gaseous bis(N,N'-diisopropylacetamidinato)magnesium (Mg(iPr-amd)2), Mg atom (bonded to 4 N), isolated molecule / r2SCAN ΔSCF on r2SCAN+rVV10 geometries (remark: its lab check passed, but lacked some of these elements; its calibration, in a metal, may not carry over) / core-level Mg 2p3/2 binding energy (from the vacuum level, calibrated to one measured line): 54.84 eV
amorphous In-Ga-Zn oxide (In:Ga:Zn = 3:1:2), Ga atom (neighbours O at 1.85, 1.91, 1.96, 1.98 and 2.00 Å; nearest metal Zn at 2.95 Å; 2.64 Å from the defect) at interstitial H (charge +1; as a hydroxyl; nearest metals Zn at 2.4 Å, In at 2.5 Å, Ga at 2.6 Å, Ga at 2.9 Å and In at 2.9 Å) / LAK on r2SCAN geometries (remark: such values missed their lab check; a learned potential made the glass; includes a lasting rearrangement of the glass; the sign means little, as η is near 1) / quadrupole coupling C_Q of ⁷¹Ga: 8.3 MHz / field-gradient asymmetry η: 0.99